Simulation summary

[PBE] ordered WS1.25Se0.75 [Cm, No. 8], Cm-ordered, unlike-pair fraction 45% (remark: doubtful: it includes the strain energy of another functional's geometry): energy measured from that of the Cm ordering with an unlike-pair fraction of 35% = -6.562 meV/atom